{"formula": "LiOH·H2O", "sg": "C2/m", "xc": "r2SCAN+rVV10", "density of states effective mass for electrons [m_e]": 0.55, "conduction band effective density of states N_c at 300 K [cm^-3]": 1e+19, "energy separation between the two lowest conduction bands [eV]": 2.75, "hole mass [m_e]": 4.3, "density of states effective mass of holes [m_e]": 5.8, "valence band effective density of states N_v at 300 K [cm^-3]": 3.5e+20}
{"formula": "Ba1 Ca1 Si2", "sg": "No. 38", "xc": "r2SCAN", "magnitude of e²qQ/h at the Ca site [MHz]": 1.99, "highest Ca NQR frequency [MHz]": 0.417}
{"formula": "Ag1 Ba1 Pd1 Sn2", "sg": "No. 129", "xc": "r2SCAN", "occupation n_5s per Sn atom": 1.6, "barycentre of the filled part of the Sn 5s band referenced to the Fermi energy [eV]": -7.21, "occupation n_5p per Sn atom": 3.1, "barycentre of the filled part of the Sn 5p band referenced to the Fermi energy [eV]": -2.28}
{"formula": "holmium titanate pyrochlore", "xc": "r2SCAN", "K/G": 1.85, "longitudinal sound velocity [km s⁻¹]": 7.17, "v_t [km s⁻¹]": 4.02, "average sound velocity [km s⁻¹]": 4.47, "Θ_D [K]": 589, "lower limit of lattice thermal conductivity [W m-1 K-1]": 1.7}
{"formula": "Cl2 K1 Rb1", "sg": "No. 166", "xc": "r2SCAN + SOC", "valence-band Δ_SO [eV]": 0.13, "spin-orbit-induced spin splitting in the valence band [meV]": 0.00, "VB spin-splitting coefficient α [eV Å]": 0.00, "conduction-electron spin splitting [meV]": 0.00, "k-linear conduction-band spin-splitting coefficient [eV Å]": 0.00}
{"formula": "Cr1 O11 P4", "sg": "No. 14", "xc": "r2SCAN+U", "net spin moment [Bohr magnetons per atom]": 0.2}
{"formula": "Cu1 Si1 Ti1", "sg": "No. 62", "xc": "r2SCAN", "R(450 nm) [%]": 45, "R(550 nm) [%]": 48, "R(633 nm) [%]": 50, "R(650 nm) [%]": 51}
{"formula": "O5 P1 W1", "sg": "No. 19", "xc": "r2SCAN+U", "conduction-band effective mass [m_e]": 7.20}
{"formula": "Gd1 K1 O7 Ta2", "sg": "No. 123", "xc": "r2SCAN", "occupation n_5d per Ta atom": 2.4, "occupied Ta 5d band center relative to the valence band maximum [eV]": -4.02, "occupation n_2p per O atom": 4.9, "occupied O 2p band center relative to the valence band maximum [eV]": -2.57}
{"formula": "O6 Sr1 W1 Zr1", "sg": "No. 163", "xc": "r2SCAN", "distance to the convex hull [meV per atom]": 105, "cohesive energy [eV atom⁻¹]": 6.68, "crystallographic density D_x [g/cc]": 5.79, "energy of formation including the spin-orbit interaction [eV atom⁻¹]": -3.063}
{"formula": "Hf4 Ir3 Ru1", "sg": "No. 139", "xc": "r2SCAN", "cell volume per atom [A^3/atom]": 17}
{"formula": "Sc4GaGeN2", "sg": "P-6m2", "xc": "r2SCAN", "energy width ΔE of the hyperbolic window [eV]": 0.00, "interband ε_2 averaged over 800–2500 nm": 27}
{"formula": "Co4 Ge4 Sr3", "sg": "No. 217", "xc": "r2SCAN", "nearest-neighbour bond length d(Co–Ge) [angstrom]": 2.37, "nearest-neighbour bond length d(Sr–Ge) [angstrom]": 3.07}
{"formula": "Br6 Ga2 In1 Ti1", "sg": "No. 2", "xc": "r2SCAN+U+rVV10", "heat of formation [eV atom⁻¹]": -0.9}
{"formula": "Cs2ZnV3F12", "sg": "R-3m", "xc": "HSE06", "maximum magnitude of the atomic-sphere moment μ(V) [μ_B]": 1.78}
{"formula": "B2 Ba3 Pt6 Rh1", "sg": "No. 166", "xc": "r2SCAN", "occupation n_5p per Ba atom": 5.9, "barycentre of the filled part of the Ba 5p band referenced to the Fermi energy [eV]": -13.39, "occupation n_4d per Rh atom": 8.7, "barycentre of the filled part of the Rh 4d band referenced to the Fermi energy [eV]": -1.40, "occupation n_5d per Pt atom": 9.0, "barycentre of the filled part of the Pt 5d band referenced to the Fermi energy [eV]": -3.52}